Computed values

We ran the study of doping limits (r2SCAN, against HSE06's band edges) on Ca1 O5 Sr4 (space group C2/m) and found that its lowest Fermi level attainable by p-type doping, referenced to the VBM is 0.24 eV and its E_C − E_F at the n-type doping limit is -0.24 eV. We ran the study of doping limits (r2SCAN, against HSE06's band edges) on Lu2Mo3O12 (lutetium molybdate) (space group C2/c) and found that its lowest Fermi level attainable by p-type doping, referenced to the VBM is 2.45 eV and its E_C − E_F at the n-type doping limit is 0.078 eV. We ran the study of doping limits (r2SCAN, against HSE06's band edges) on Ruddlesden–Popper Sr3Ti2O7 and found that its lowest Fermi level attainable by p-type doping, referenced to the VBM is 1.29 eV. We ran the study of doping limits (r2SCAN, against HSE06's band edges) on Bi2 Mg4 O9 (space group P3c1) and found that its lowest Fermi level attainable by p-type doping, referenced to the VBM is 1.27 eV and its E_C − E_F at the n-type doping limit is -0.85 eV. We ran the study of doping limits (r2SCAN, against HSE06's band edges) on MgSnN2 (magnesium tin nitride) (space group I4_1/amd) and found that its lowest Fermi level attainable by p-type doping, referenced to the VBM is 1.05 eV, its E_C − E_F at the n-type doping limit is 1.18 eV and its larger of the n-type and p-type doping limits is 1.18 eV. We ran the study of doping limits (r2SCAN, against HSE06's band edges) on Mg1 O5 Zn4 (space group Cmc2_1) and found that its lowest Fermi level attainable by p-type doping, referenced to the VBM is 0.17 eV and its E_C − E_F at the n-type doping limit is -1.48 eV. When O2 Pb1 Sr1 (space group P2_1/m) is calculated with the study of doping limits (r2SCAN+rVV10, against HSE06's band edges), the lowest Fermi level attainable by p-type doping, referenced to the VBM is 0.84 eV. When Be2 Ge1 N4 Si1 (space group Pc) is calculated with the study of doping limits (r2SCAN, against HSE06's band edges), the lowest Fermi level attainable by p-type doping, referenced to the VBM is 1.35 eV, the E_C − E_F at the n-type doping limit is 2.68 eV and the larger of the n-type and p-type doping limits is 2.68 eV. We ran the study of doping limits (r2SCAN, against HSE06's band edges) on Al1 P1 S1 Zn1 (space group Pca2_1) and found that its lowest Fermi level attainable by p-type doping, referenced to the VBM is 0.88 eV and its E_C − E_F at the n-type doping limit is 0.979 eV. When Ag1 B1 O4 Zn2 (space group I-42m) is calculated with the study of doping limits (r2SCAN, against HSE06's band edges), the lowest Fermi level attainable by p-type doping, referenced to the VBM is 0.22 eV and the E_C − E_F at the n-type doping limit is 1.20 eV. We ran the study of doping limits (r2SCAN+rVV10, against HSE06's band edges) on Mg3 S1 Se2 (space group P-3m1) and found that its lowest Fermi level attainable by p-type doping, referenced to the VBM is -0.14 eV and its E_C − E_F at the n-type doping limit is -0.14 eV. When BaO3 (space group Aea2) is calculated with the study of doping limits (r2SCAN, against HSE06's band edges), the lowest Fermi level attainable by p-type doping, referenced to the VBM is -0.40 eV.